Calculated properties

crystal  symmetry  functional  lattice constant a [Å]  lattice constant b [Å]  lattice constant c [Å]
monoclinic In2GaPAs2  Pm, #6  r2SCAN meta-GGA  7.218  4.167  10.23